Computed values

Task: estimate the DFT (LDA) result for a (110)-oriented Cr₄Ga surface in I4/m, tetragonal (9.0 Å film) (remark: doubtful: it includes the strain energy of another functional's geometry).
Answer: specific surface energy 3.86 J m⁻²

Task: estimate the MACE-MPA-0 (machine-learned potential) result for a (101̄0)-oriented Li₂IrSi₃ surface in P6₃/mmc, hexagonal (12.9 Å film).
Answer: specific surface energy 0.72 J m⁻²

Task: estimate the DFT (LDA) result for a (112̄0)-oriented SrGe₂ surface in R3̄m, rhombohedral (8.2 Å film) (remark: doubtful: it includes the strain energy of another functional's geometry).
Answer: specific surface energy 0.83 J m⁻²

Task: estimate the MACE-MPA-0 (machine-learned potential) result for a (100)-oriented In₂BiO₅ surface in C2/c, monoclinic (10.3 Å film) (remark: doubtful: the cells may differ in a second way, such as a distortion that only some of them made, so their differences needn't come from the stated change).
Answer: specific surface energy 0.97 J m⁻²

Q: What does DFT-PBEsol give for a (101̄0)-oriented Ni₂Si surface in P6̄2m, hexagonal (22.1 Å film)?
A: The specific surface energy is 2.37 J m⁻².

Q: What does MACE-MPA-0 (machine-learned potential) give for the (101) surface of LaY5Al4 in P4/mmm (10.5 Å film)?
A: The specific surface energy is 1.10 J m⁻².

Q: What does r2SCAN+D3(BJ)-ATM give for a (110)-oriented MgY₂Sc surface in P4mm, tetragonal (14.9 Å film)?
A: The specific surface energy is 1.15 J m⁻².

Q: What does DFT (LDA) give for the (001) surface of VMo2 in C2/m (17.4 Å film) (remark: doubtful: it includes the strain energy of another functional's geometry)?
A: The specific surface energy is 3.30 J m⁻².